PET-OMat-S (machine-learned potential) predicts that a Ba<sub>Sr</sub> center in Na<sub>2</sub>SrO<sub>2</sub> (P-3m1) (1 in 6) has an energy of substitution of 0.6 eV. r²SCAN+rVV10 gives a Ta<sub>W</sub> center in NbW<sub>3</sub>CN<sub>3</sub> (P-6m2) (1 in 9) an energy of substitution of -2.0 eV. PBEsol predicts that Hf substituting for Ta in ZrTaN3 (Pnma) (1 in 8) has an energy of substitution of 0.0 eV. SevenNet-0 (machine-learned potential) predicts that S substituting for O in CeZnPO (R-3m) (1 in 8) has an energy of substitution of 3.6 eV. PBEsol gives an Ag<sub>In</sub> center in La<sub>3</sub>RuIn (R3c) (1 in 6) an energy of substitution of 0.8 eV. r2SCAN gives a vanadium substitutional on tin in A15 niobium-three-tin (1 in 8) an energy of substitution of 0.6 eV. HSE06+D3(BJ) gives a P<sub>Se</sub> center (6-fold site) in Bi<sub>3</sub>Se<sub>4</sub> (R-3m) (1 in 16) an energy of substitution of 0.4 eV. r2SCAN gives a Nb<sub>Co</sub> center in C15 TiCo<sub>2</sub> (1 in 16) an energy of substitution of 0.5 eV. r²SCAN+D3(BJ) gives a Li<sub>Si</sub> center in orthorhombic silicon(IV) sulfide (1 in 12) an energy of substitution of 2.1 eV. SCAN+rVV10 predicts that Ni substituting for Pt in A15 Mo3Pt (Pm-3n) (1 in 8) (remark: doubtful: it includes the strain energy of another functional's geometry) has an energy of substitution of 0.9 eV. LDA gives a Sb<sub>Hg</sub> center in In<sub>4</sub>HgSeTe<sub>2</sub> (P2/m) (1 in 4) an energy of substitution of 0.1 eV. HSE06 gives As substituting for Te (site 7 of 7) in MgHg6Te7 (Cm) (1 in 21) an energy of substitution of 1.3 eV. HSE06 predicts that a Pb<sub>Ti</sub> center in orthorhombic perovskite calcium titanium trioxide (1 in 8) (remark: doubtful: it includes the strain energy of another functional's geometry) has an energy of substitution of 8.4 eV. PBEsol gives K substituting for Cs in CsCaInBr6 (P312) (1 in 6) an energy of substitution of 0.3 eV. r2SCAN predicts that a Zn<sub>Bi</sub> center (next to 3 S) in sulphotsumoite (Bi<sub>3</sub>Te<sub>2</sub>S) (1 in 18) (remark: doubtful: it includes the strain energy of another functional's geometry) has an energy of substitution of -0.1 eV. HSE06 gives a Hf<sub>Ca</sub> center in Ca<sub>2</sub>YCu<sub>4</sub>Ge<sub>4</sub> (C2/m) (1 in 6) an energy of substitution of -0.7 eV. r²SCAN+D3(BJ) gives Ag substituting for In in thortveitite-type In2Ge2O7 (C2/m) (1 in 6) an energy of substitution of 5.9 eV. SevenNet-l3i5 (machine-learned potential) gives a Bi<sub>Zn</sub> center (site 2 of 6) in CdZn<sub>6</sub>S<sub>7</sub> (R3m) (1 in 18) an energy of substitution of 2.0 eV. BEEF-vdW predicts that a Sn<sub>Tl</sub> center in KTlTe<sub>2</sub> (I4/mcm) (1 in 8) (remark: doubtful) has an energy of substitution of -0.5 eV. r²SCAN+SOC predicts that a Te<sub>P</sub> center in Y<sub>2</sub>Rh<sub>5</sub>P<sub>2</sub> (P4/mmm) (1 in 8) (remark: doubtful: it includes the strain energy of another functional's geometry) has an energy of substitution of 2.2 eV. SevenNet-l3i5 (machine-learned potential) predicts that a Cd<sub>Ag</sub> center (site 3 of 3) in CaAg<sub>6</sub>Al<sub>6</sub> (C2/m) (1 in 12) has an energy of substitution of 0.4 eV. r²SCAN+SOC predicts that K substituting for Ba in BaIrGa6 (P4/mmm) (1 in 4) has an energy of substitution of 1.7 eV. LDA predicts that a Zn<sub>Ga</sub> center (3-fold site) in MoGa<sub>3</sub> (P4<sub>2</sub>/mnm) (1 in 24) (remark: doubtful: it includes the strain energy of another functional's geometry) has an energy of substitution of 0.8 eV. SOGGA11 gives an In<sub>Sn</sub> center in Au<sub>5</sub>Ag<sub>5</sub>Sn<sub>2</sub> (C2/m) (1 in 6) (remark: doubtful: it includes the strain energy of another functional's geometry) an energy of substitution of -0.1 eV.